First-principles data

Compound	Symmetry	Theory	Minimum interatomic distance [Å]
Tl₃AsSe₂S	Cm	r2SCAN	2.241
NiCu₅	C2/m	PBE	2.527
SiGe2N4	P21/m	PBEsol	1.734
Pt₂AuAg	C2/m	PBEsol	2.781
Ti₃CuAl₂	P2/m	PBE	2.696
YSc₄N₅	C2/m	PBE	2.206
HfTiO4	C2/m	PBEsol	1.876
Al₄N₃F₃	C2	PBEsol	1.844
ScLuO₃	C2/m	PBE	2.065
ordered Hf₀.₆Zr₀.₄	C2/m	PBE	3.136
Cr₃Te₄	C2/m	PBEsol	2.670
TiMoAl4	P2/m	PBE	2.629
ordered Ga₀.₅Al₀.₅BN₂	Cm	PBEsol	1.517
ordered PbS₀.₂₅Se₀.₅Te₀.₂₅	C2/m	PBEsol	2.984
In₄AlGaAs₆	Cm	r2SCAN	2.451
Mg2Hg2ZnTe5	Cm	PBEsol	2.630
Fe₂Co₅	C2/m	PBEsol	2.434
ZnWO4	P2/c	PBE	1.811
GaNbSi₂	P2₁	PBEsol	2.535
CdSn₂O₃	C2/m	PBE	2.157
Ni₃Zn₂Sn₂	C2/m	PBEsol	2.414
ordered GeS₀.₂Se₀.₄Te₀.₄	Cm	PBEsol	2.532
ordered Zr₀.₅Ti₀.₅O₂	P2₁/m	PBEsol	1.739
ordered Ga₀.₆Al₀.₄As₀.₂Sb₀.₈	Cm	PBEsol	2.471